Calculated properties

Formula & Symmetry & Case & Theory & Remark & Result \\
\hline
Pd6AuAl & Cmcm & (010) surface & RPBE & - & RPBE adsorption energy of H -0.17 eV; energy of adsorption of OH (GGA-RPBE) 0.68 eV; RPBE ΔΔE_ads (H − OH) -0.85 eV \\
Hf3 Ni1 Sb7 (100) surface & Pnma & - & RPBE & - & RPBE adsorption energy of H 0.04 eV \\
Pd13 Tl3 (111) surface & Amm2 & - & RPBE & - & RPBE adsorption energy of H -0.49 eV; energy of adsorption of OH (GGA-RPBE) 0.68 eV; RPBE ΔΔE_ads (H − OH) -1.17 eV \\
Hf1 In5 Ti1 (110) surface & Cmmm & slab: large & RPBE & - & RPBE adsorption energy of H -0.74 eV \\
Ti6TaZn3Ga18 & P4mm & - & RPBE & −0.31 eV on another face & RPBE adsorption energy of H 0.14 eV \\
Co3 Ga4 (001) surface & I-4m2 & - & RPBE & - & RPBE adsorption energy of H -0.37 eV \\
NiB & Cmcm & (111) surface & RPBE & - & RPBE adsorption energy of H -0.26 eV \\
Al1 Ni1 Pt6 (111) surface & Fm-3m & - & RPBE & - & RPBE adsorption energy of H -0.36 eV; energy of adsorption of OH (GGA-RPBE) 0.12 eV; RPBE ΔΔE_ads (H − OH) -0.48 eV \\
Ga1 Ge1 Nb1 (010) surface & Fdd2 & - & RPBE & - & RPBE adsorption energy of H -0.08 eV \\
In3 Ir1 (110) surface & I-4 & - & RPBE & - & RPBE adsorption energy of H -0.39 eV; RPBE adsorption energy of S -0.55 eV; hydrogen adsorption energy minus sulfur adsorption energy calculated with the RPBE functional 0.15 eV \\
LaP5 & P21/m & (001) surface & RPBE & - & RPBE adsorption energy of H 0.68 eV \\
dinickel germanide & Pnma & slab: large & RPBE & −0.41 eV on another face & RPBE adsorption energy of H -0.04 eV \\